Simulation summary

compound & space group & method & remark & result \\
\hline
Cr15BiAcSr15O64 & P-4 & HSE06 & - & calculated E_gap 3.26 eV \\
NaRh3O6 & C2/m & r²SCAN & the magnetic order is undecided & magnetization M 0.08 Bohr magnetons per atom \\